Calculated properties

r2SCAN with spin–orbit coupling run on CN₂Na₂ in C2/m, mobile electrons finished: Seebeck coefficient at 300 K (doping 1e+18 per cm³) = -447 μV/K, Seebeck coefficient at 300 K (doping 1e+19 per cm³) = -253 μV/K, Seebeck coefficient at 300 K (doping 1e+20 per cm³) = -92 μV/K, Seebeck coefficient at 300 K (doping 1e+21 per cm³) = -22 μV/K